First-principles data

| Crystal | Symmetry | Method | Conduction-band effective mass [m_0] |
|---|---|---|---|
| Bi4Pt2Ni2Ti3 | C2 | r2SCAN | 0.65 |